Calculated properties

Crystal	Case	Functional	Remark	Result
As on Ga's site with added H near the interface of Al2O3 on cation-terminated In0.5Ga0.5As(001)	9.3 Å into the In0.5Ga0.5As from interface 2, the lower cation-terminated (001) face of In0.5Ga0.5As against Al2O3	DFT-r2SCAN	one site in one model; one charge is only metastable; the same calculation in HSE06 missed its lab check	transition level above valence band of In0.5Ga0.5As (0/-1) 0.43 eV
In vacancy near the interface of In₀.₅Ga₀.₅As strained in-plane to the InP(001) lattice	8.1 Å into the In0.5Ga0.5As from interface 1, at a site bonded to 4 As	DFT-HSE06	one site in one model; a metastable level; the defect moves or rebonds away from this site; this method missed its lab check	transition level above valence band of In0.5Ga0.5As (+3/+2) 0.27 eV; transition level below conduction band of In0.5Ga0.5As (+3/+2) 0.25 eV; transition level above valence band of InP (+3/+2) 0.73 eV; transition level below conduction band of InP (+3/+2) 0.59 eV; transition level above valence band of In0.5Ga0.5As (0/-1) 0.29 eV; transition level below conduction band of In0.5Ga0.5As (0/-1) 0.23 eV